Simulation summary

TiN (100), bare, reaction AlHMe2 → C2H6Al* + H* (by C-H scission, on the surface's metal atoms; AlHMe2 = hydridodimethylaluminium) at a full inhibitor layer of butanethiol (bound by BuSH → C4H9S* + ½ H2; 5.6 per nm²), 1.78 nm² supercell, gas pressure 10 Pa
functional: transition-state theory on optB88-vdW//r²SCAN+rVV10
remark: not checked against measurements; an unconfirmed saddle; its electronic state is in doubt; other bonds change too; the inhibitors move aside, over an unknown barrier; the reference layer relaxed to a lower form; with estimated vibrations
log10 of the rate constant of the reaction from the adsorbed state in s⁻¹ (250 °C): -10.6

amorphous HfO2 surface bearing 6.7 OH groups per nm², reaction O-[C3H9Si]* + Hf(OiPr)4 → O-Hf(OiPr)3* + [C3H9Si]OiPr (Hf(OiPr)4 = tetraisopropoxohafnium) at a full inhibitor layer of (dimethylamino)trimethylsilane (bound by SiMe3(NMe2) + H* → SiC3H9* + C2H7N; 2.5 per nm²), 1.19 nm² supercell, gas pressure 10 Pa
functional: transition-state theory on optB88-vdW//r²SCAN+rVV10
remark: not checked against measurements; crowded by its periodic images; one patch of a glass that a learned potential made; with estimated vibrations
log10 of the rate constant of the reaction from the adsorbed state in s⁻¹ (250 °C): -3.8

(110) face of tungsten with a half monolayer of atomic oxygen adsorbed in threefold hollow positions (2×1 periodicity), reaction Ru(tmm)(CO)3 → Ru(CO)3* + tmm* (Ru(tmm)(CO)3 = tricarbonyl(trimethylenemethane)ruthenium), 1.13 nm² supercell, gas pressure 10 Pa
functional: transition-state theory on rev-vdW-DF2//r²SCAN+rVV10
remark: this method missed its lab check on sticking probabilities; a bond of the adsorbed molecule is much longer than in the gas; a lower, reacted state exists; a structure isn't fully relaxed; the saddle covers only part of the step; the saddle may be that of another motion; with estimated vibrations
log10 of the rate constant of the reaction from the adsorbed state in s⁻¹ (250 °C): 3.1

amorphous SiO2 surface bearing 4.1 OH groups per nm², reaction Ir(MeCp)(chd) → Ir(MeCp)* + chd (Ir(MeCp)(chd) = (1,3-cyclohexadiene)(methylcyclopentadienyl)iridium), 1.45 nm² supercell, gas pressure 10 Pa
functional: transition-state theory on rev-vdW-DF2//r²SCAN+rVV10
remark: this method missed its lab check on sticking probabilities; one patch of a glass that a learned potential made; the products lie above the transition state; the slab has a lower form; with estimated vibrations
log10 of the rate constant of the reaction from the adsorbed state in s⁻¹ (250 °C): -7.0

bare Co(0001) surface, reaction Si(nPr)(OMe)3 → Si(nPr)(OMe)2* + OMe* (Si(nPr)(OMe)3 = trimethoxy(propyl)silane), 1.47 nm² supercell, gas pressure 10 Pa
functional: transition-state theory on rev-vdW-DF2//r²SCAN+rVV10
remark: this method missed its lab check on sticking probabilities; a higher saddle may lie on the way; a lower path may exist
log10 of the rate constant of the reaction from the adsorbed state in s⁻¹ (250 °C): 3.9

amorphous Al2O3 surface bearing 7.2 OH groups per nm², reaction O-H* + MoF6 → O-MoF5* + HF at a full inhibitor layer of ethanol (bound by EtOH + OH* → C2H5O* + H2O; 5.4 per nm²), less one molecule per cell,, 1.11 nm² supercell, gas pressure 10 Pa
functional: transition-state theory on rev-vdW-DF2//r²SCAN+rVV10
remark: not checked against measurements; one patch of a glass that a learned potential made; the slab has a lower form; with estimated vibrations
log10 of the rate constant of the reaction from the adsorbed state in s⁻¹ (400 °C): 3.4

hydroxylated wz-ZnO(0001) slab with a bridging OH surface density of 5.6 nm⁻², reaction O-[C3H9Si]* + Ru(EtCp)2 → O-Ru(EtCp)* + [C3H9Si]EtCp (Ru(EtCp)2 = bis(ethylcyclopentadienyl)ruthenium) at a full inhibitor layer of (dimethylamino)trimethylsilane (bound by SiMe3(NMe2) + H* → SiC3H9* + C2H7N; 2.8 per nm²), 1.44 nm² supercell, gas pressure 10 Pa
functional: transition-state theory on rev-vdW-DF2//r²SCAN+rVV10
remark: not checked against measurements; from a constrained structure, not a true saddle; the polar slab has an unscreened field; with estimated vibrations
log10 of the rate constant of the reaction from the adsorbed state in s⁻¹ (250 °C): -43.6

β-Si3N4(0001) with 6.0 OH and 6.0 NH per nm², carrying the product of O-H* + Ru(EtCp)(NC4H4) → O-Ru(EtCp)* + pyrrole, reaction Ru(EtCp)* + H2 → RuH* + EtCpH, 1.50 nm² supercell, gas pressure 10 Pa
functional: transition-state theory on HSE06-D3(BJ)//r²SCAN+rVV10
remark: not checked against measurements; a spin crossing wasn't calculated; the saddle may be that of another motion; the slab has a lower form; with estimated vibrations
log10 of the rate constant of the reaction from the adsorbed state in s⁻¹ (250 °C): -30.4

Si(100)-(2×1), with one H on each dimer atom, reaction Si-H* + Hf(OiPr)4 → Si-Hf(OiPr)3* + iPrOH (Hf(OiPr)4 = tetraisopropoxohafnium), 2.36 nm² cell, gas at 10 Pa
functional: transition-state theory on rev-vdW-DF2//r²SCAN+rVV10
remark: this method missed its lab check on sticking probabilities; with estimated vibrations
log10 of the rate constant of the reaction from the adsorbed state in s⁻¹ (250 °C): 2.6

Cu2O(100) with 5.6 bridging OH per nm² (a model of copper's native oxide), carrying the product of O-H* + MoO2(acac)2 → O-MoO2(acac)* + Hacac, reaction MoO2(acac)* + H2 → MoHO(OH)(acac)*, 1.43 nm² supercell, gas pressure 10 Pa
functional: transition-state theory on HSE06-D3(BJ)//r²SCAN+rVV10
remark: not checked against measurements; the precursor's own reaction is doubtful; with estimated vibrations
log10 of the rate constant of the reaction from the adsorbed state in s⁻¹ (250 °C): -2.7

amorphous WO3 with 4.1 OH per nm² (a model of tungsten's native oxide), reaction O-H* + MoCl5 → O-MoCl4* + HCl at a full inhibitor layer of acetic acid (bound by AcOH + OH* → C2H3O2* + H2O; 3.4 per nm²), less one molecule per cell,, 1.46 nm² cell, gas at 10 Pa
functional: transition-state theory on HSE06-D3(BJ)//r²SCAN+rVV10
remark: not checked against measurements; an unconfirmed saddle; its electronic state is in doubt; may be too low, as electrons probably enter the slab's coarsely sampled conduction band; one patch of a glass that a learned potential made; with estimated vibrations
log10 of the rate constant of the reaction from the adsorbed state in s⁻¹ (400 °C): 0.9

bare Ru(0001) surface, reaction [C5H7O2]* + RuCpEt(CO)2 → [C5H7O2]Ru(C5H5)Et(CO)* + CO (RuCpEt(CO)2 = dicarbonyl(cyclopentadienyl)(ethyl)ruthenium) at a full inhibitor layer of acetylacetone (enol) (bound by Hacac → C5H7O2* + ½ H2; 2.5 per nm²), less one molecule per cell,, 1.57 nm² supercell, gas pressure 10 Pa
functional: transition-state theory on rev-vdW-DF2//r²SCAN+rVV10
remark: not checked against measurements; from a constrained structure, not a true saddle; with estimated vibrations
log10 of the rate constant of the reaction from the adsorbed state in s⁻¹ (250 °C): -0.5

wurtzite CoO(0001) with 5.7 bridging OH per nm² (a model of native cobalt oxide), reaction MoO2Cl2 → MoO2Cl2* (between the inhibitors) at a full inhibitor layer of 3-hexyne (bound by hexyne + H* → C6H11*; 2.8 per nm²), less one molecule per cell,, 1.40 nm² supercell, gas pressure 10 Pa
functional: transition-state theory on rev-vdW-DF2//r²SCAN+rVV10
remark: not checked against measurements; a lower path may exist; a surface atom is drawn up, over an unknown barrier; from a constrained structure, not a true saddle; the reference layer relaxed to a lower form; the top may be a constrained point on the way into the layer; this method nearly closes the oxide's gap; with estimated vibrations
log10 of the rate constant of the reaction from the adsorbed state in s⁻¹ (400 °C): -0.6

bare Cu(111), reaction Ru(tmm)(CO)3 → Ru(tmm)(CO)2* + CO* (Ru(tmm)(CO)3 = tricarbonyl(trimethylenemethane)ruthenium) at a full inhibitor layer of 1,3-dimethylimidazol-2-ylidene (bound by IMe → C5H7N2* + ½ H2; 3.4 per nm²), less one molecule per cell,, 1.48 nm² cell, gas at 10 Pa
functional: transition-state theory on rev-vdW-DF2//r²SCAN+rVV10
remark: not checked against measurements; the inhibitors move aside, over an unknown barrier; with estimated vibrations
log10 of the rate constant of the reaction from the adsorbed state in s⁻¹ (250 °C): 0.5
log10 of the reverse rate constant in s⁻¹ (250 °C): 6.3
log10 of the forward rate per site in s⁻¹, ignoring the reverse reaction (250 °C): -9.9

2×1-reconstructed Ge(100) with both atoms of each dimer terminated by one H apiece, reaction HfCl4 → HfCl3* + Cl*, 1.28 nm² supercell, gas pressure 10 Pa
functional: transition-state theory on rev-vdW-DF2//r²SCAN+rVV10
remark: this method missed its lab check on sticking probabilities; with estimated vibrations
log10 of the rate constant of the reaction from the adsorbed state in s⁻¹ (250 °C): -2.7

bare Mo(110) surface, reaction [C8H17S]* + MoO2Cl2 → Cl* + [C8H17S]MoO2Cl at a full inhibitor layer of 1-octanethiol (bound by OctSH → C8H17S* + ½ H2; 5.9 per nm²), less one molecule per cell,, 1.54 nm² supercell, gas pressure 10 Pa
functional: transition-state theory on optB88-vdW//r²SCAN+rVV10
remark: not checked against measurements; from a constrained structure, not a true saddle; the reference layer relaxed to a lower form; the top may be a constrained point on the way into the layer; with estimated vibrations
log10 of the rate constant of the reaction from the adsorbed state in s⁻¹ (400 °C): 7.1